DFT results

crystal & space group & theory & remark & result \\
\hline
NaLiLaYTe4 & P2/m & TASK & - & reciprocal of the direction-averaged inverse hole effective mass 0.751 m_0 \\
YSc2Al3N6 & P-3m1 & DFT (r2SCAN) & - & reciprocal of the direction-averaged inverse hole effective mass 0.450 m_0 \\
SrPb5S6 & C2/m & r2SCAN+SOC & - & reciprocal of the direction-averaged inverse hole effective mass 0.279 m_0 \\
ordered Ga0.4Al0.6As & R3m & SG4 & - & reciprocal of the direction-averaged inverse hole effective mass 0.170 m_0 \\
InGaS2Se & Cmc21 & DFT (LDA) & - & reciprocal of the direction-averaged inverse hole effective mass 0.787 m_0 \\
ordered In0.5Ga0.5Se & Cc & DFT (PBEsol) & - & reciprocal of the direction-averaged inverse hole effective mass 0.540 m_0; G_Hill 14.49 GPa; VRH Young's modulus 36.95 GPa; highest phonon frequency at q = 0 for the cell used in the calculation 256.7 1/cm; ν (Hill average) 0.275; longitudinal wave velocity of the polycrystalline aggregate 2.914 km/s \\
Sc4InAlN6 & Amm2 & DFT (r2SCAN) & doubtful & reciprocal of the direction-averaged inverse hole effective mass 0.588 m_0 \\
CsRbCaFI3 & Imm2 & DFT (PBEsol) & - & reciprocal of the direction-averaged inverse hole effective mass 0.958 m_0 \\
Sb2O2Se & I4/mmm & DFT (r2SCAN) & doubtful: the gap is so narrow that the bands may be inverted & reciprocal of the direction-averaged inverse hole effective mass 0.465 m_0 \\
InAlSe2 & C2/c & DFT (r2SCAN) & - & reciprocal of the direction-averaged inverse hole effective mass 0.477 m_0; highest phonon frequency at q = 0 for the cell used in the calculation 422.6 1/cm \\
RaSnCl5F & Cm & r2SCAN+SOC & doubtful & reciprocal of the direction-averaged inverse hole effective mass 1.885 m_0 \\
ScIn2S4Br & C2/m & DFT (r2SCAN) & - & reciprocal of the direction-averaged inverse hole effective mass 0.611 m_0 \\
CaAgPO4 & I-4 & DFT (r2SCAN) & - & reciprocal of the direction-averaged inverse hole effective mass 4.765 m_0; G_Hill 6.66 GPa; VRH Young's modulus 19.28 GPa; elastic constant C11 85.58 GPa; elastic constant C12 60.31 GPa \\
Pb2Sn2S3Te & Amm2 & rVV10 & doubtful: the gap is so narrow that the bands may be inverted & reciprocal of the direction-averaged inverse hole effective mass 0.127 m_0 \\
BaMoO4 & Cmcm & DFT (PBEsol) & doubtful & reciprocal of the direction-averaged inverse hole effective mass 5.745 m_0 \\
ordered Cu2ZnSiSe2.5S1.5 & P1 & DFT (r2SCAN) & - & reciprocal of the direction-averaged inverse hole effective mass 0.560 m_0; highest phonon frequency at q = 0 for the cell used in the calculation 480.7 1/cm; mixing enthalpy with respect to Pmn21 Cu2ZnSiS4 and Pmn21 Cu2ZnSiSe4 2.029 meV/atom \\
CuNCO & Cmcm & r2SCAN+D3(BJ) & - & reciprocal of the direction-averaged inverse hole effective mass 1.129 m_0 \\
AgBO2 & I-42d & DFT (PBEsol) & doubtful & reciprocal of the direction-averaged inverse hole effective mass 2.343 m_0 \\
Sr6S5Se & C2/m & TASK & - & reciprocal of the direction-averaged inverse hole effective mass 0.632 m_0 \\
FrRb2Ag3Sb2 & R-3m & DFT (PBEsol) & - & reciprocal of the direction-averaged inverse hole effective mass 0.574 m_0; G_Hill 10.26 GPa; VRH Young's modulus 26.28 GPa; elastic constant C11 32.51 GPa; elastic constant C12 12.15 GPa \\
YLuPAsO8 & I-4m2 & LDA+U & - & reciprocal of the direction-averaged inverse hole effective mass 3.123 m_0 \\
Sc2YAlN4 & P4mm & HLE17 & - & reciprocal of the direction-averaged inverse hole effective mass 0.475 m_0 \\
BeAg2I2Br2 & Fmm2 & DFT (PBEsol) & doubtful & reciprocal of the direction-averaged inverse hole effective mass 0.725 m_0 \\
ordered RbSe0.75S0.25 & P3m1 & HLE16 & - & reciprocal of the direction-averaged inverse hole effective mass 2.147 m_0 \\
BaHN & I4mm & DFT (PBEsol) & - & reciprocal of the direction-averaged inverse hole effective mass 0.718 m_0; G_Hill 19.05 GPa; VRH Young's modulus 50.86 GPa; elastic constant C11 95.92 GPa; elastic constant C12 27.19 GPa \\
K2YScTe4 & P2/m & PBEsol+D3(BJ)-ATM & - & reciprocal of the direction-averaged inverse hole effective mass 0.276 m_0; G_Hill 21.68 GPa; VRH Young's modulus 54.15 GPa; ν (Hill average) 0.249; longitudinal wave velocity of the polycrystalline aggregate 3.672 km/s; speed of sound (shear waves, polycrystal) 2.124 km/s \\
RbKTe & P4/nmm & DFT (r2SCAN) & doubtful & reciprocal of the direction-averaged inverse hole effective mass 1.473 m_0 \\
BeZn4SeTe4 & Imm2 & vdW-DF3-opt2 & - & reciprocal of the direction-averaged inverse hole effective mass 0.378 m_0 \\
La2Pb2SO3Cl2 & Pm & r2SCAN+rVV10 & doubtful & reciprocal of the direction-averaged inverse hole effective mass 3.531 m_0 \\
ordered CdS0.75Te0.125Se0.125 & Pm & DFT (LDA) & - & reciprocal of the direction-averaged inverse hole effective mass 0.250 m_0 \\
AgPSnS4 & Imma & DFT (r2SCAN) & doubtful: the gap is so narrow that the bands may be inverted & reciprocal of the direction-averaged inverse hole effective mass 0.863 m_0 \\
Cs2PbZn2O4 & C2/m & TASK & - & reciprocal of the direction-averaged inverse hole effective mass 2.518 m_0 \\